First-principles data

compound & space group & case & functional & remark & maximum zone-center phonon frequency (no LO-TO splitting) [cm-1] \\
\hline
Ti$_{2}$CdSrN$_{4}$ & P4mm & - & PBEsol & without LO-TO splitting & 814 \\
K2LaNb5O15 & P4/mbm & -3.6% biaxial strain in the (001) plane, other dimensions held & r2SCAN & without LO-TO splitting & 1001 \\
Pd2CuSn & P4/mmm & at 4 GPa & HSE06 & without LO-TO splitting & 210 \\
Zr$_{2}$Ba$_{2}$S$_{5}$ & P4/mmm & - & SevenNet-0 (machine-learned potential) & without LO-TO splitting & 375 \\
PuSi2 & P6/mmm & - & MACE-MPA-0 (machine-learned potential) & not the ground state; without LO-TO splitting & 439 \\
W5AlN6 & P3m1 & - & MACE-MPA-0 (machine-learned potential) & without LO-TO splitting & 601 \\
AuFe$_{2}$Ta$_{3}$ & P4/mmm & - & PBEsol & without LO-TO splitting & 258 \\
half-Heusler BiNiY & F$\bar{4}$3m & +2% biaxial strain in the (001) plane & r2SCAN & without LO-TO splitting & 177 \\
C$_{2}$H$_{6}$Cl$_{5}$TaS & Cmc2$_{1}$ & - & rVV10 & without LO-TO splitting & 3087 \\
Mg2AsBiO6 & R3 & - & MACE-MPA-0 (machine-learned potential) & without LO-TO splitting & 659 \\
WY$_{2}$ & I4/mmm & - & HSE03 & without LO-TO splitting & 183 \\
TiNb3P4 & Pmm2 & - & PBEsol & without LO-TO splitting & 422 \\
YAl6BN8 & P3m1 & - & PBEsol & without LO-TO splitting & 1124 \\
Ni$_{2}$RhIrMo$_{4}$ & P4/mmm & - & HSEsol & without LO-TO splitting & 253 \\
Ca2YTe3 & P-3m1 & - & MACE-MPA-0 (machine-learned potential) & without LO-TO splitting & 173 \\
Ru$_{3}$CoNb$_{2}$ & Cmmm & - & PET-OMat-S (machine-learned potential) & without LO-TO splitting & 233 \\